## interstitially incorporated C close to where the SiO$_{2}$ film meets the 4H-SiC(11-20) substrate, 0.9 Å into the 4H-SiC from interface 1, bonded to 1 C + 2 Si at charge +2, bonded to 1 C + 3 Si at charge -2
HISS results
remark: one site in one model; the defect moves or rebonds away from this site; the same calculation in HSE06 missed its lab check
position of the +2/+1 charge transition level relative to the valence-band maximum of 4H-SiC: 0.04 eV